{"compound": "Sr atom inserted into amorphous HfO2", "system": "charge +2, mean over cells", "method": "PBEsol on r2SCAN geometries", "remark": "not checked against measurements; a learned potential made the glass; a lower path may be missing; a saddle is unconfirmed; the glass settles at the lowest site, which raises the barrier", "barrier to diffuse 10 Å from its lowest-energy site [eV]": 5.65}
{"compound": "an extra Ru atom in amorphous TiSi2O6", "system": "charge +2, mean over cells", "method": "PBEsol on r2SCAN geometries", "remark": "not checked against measurements; a learned potential made the glass", "barrier to diffuse 10 Å from its lowest-energy site [eV]": 2.26}
{"compound": "an extra Mo atom in amorphous SiO2 of low density", "system": "charge 0, mean over cells", "method": "PBEsol on r2SCAN geometries", "remark": "not checked against measurements; the glass is a bond-switching model; an electronic state is unsure", "barrier to diffuse 10 Å from its lowest-energy site [eV]": 1.79}
{"compound": "added antimony atom in sp²-hybridized amorphous BN", "system": "charge 0, mean over cells", "method": "PBEsol on r2SCAN geometries", "remark": "not checked against measurements; the glass is a bond-switching model; the guest binds to a flaw of the glass in some cells; a lower path may be missing; the glass settles at the lowest site, which raises the barrier; may be too low, as a lower state was found", "barrier to diffuse 10 Å from its lowest-energy site [eV]": 3.64}
{"compound": "Zn atom inserted into amorphous La2Si2O7", "system": "charge +2, mean over cells", "method": "r2SCAN+rVV10 on r2SCAN geometries", "remark": "not checked against measurements; a learned potential made the glass; a lower path may be missing", "barrier to diffuse 10 Å from its lowest-energy site [eV]": 2.56}
{"compound": "Ir atom inserted into amorphous ZnSnO3", "system": "charge +3, mean over cells", "method": "r2SCAN+rVV10 on r2SCAN geometries", "remark": "not checked against measurements; a learned potential made the glass; a saddle is unconfirmed", "barrier to diffuse 10 Å from its lowest-energy site [eV]": 3.88}
{"compound": "Co atom inserted into amorphous GeO2", "system": "charge +2, mean over cells", "method": "PBEsol on r2SCAN geometries", "remark": "not checked against measurements; a learned potential made the glass", "barrier to diffuse 10 Å from its lowest-energy site [eV]": 1.30}
{"compound": "Ni atom inserted into amorphous Si4O5N2", "system": "charge +1, mean over cells", "method": "PBEsol on r2SCAN geometries", "remark": "not checked against measurements; a learned potential made the glass", "barrier to diffuse 10 Å from its lowest-energy site [eV]": 2.06}